Simulation summary

| crystal | space group | case | method | E$_{vac}$ − E$_{CBM}$ [eV] |
|---|---|---|---|---|
| orthorhombic ScNbSi$_2$ | Pmn2$_1$, orthorhombic | (010) surface, film 13.9 angstroms in thickness | LDA | 2.46 |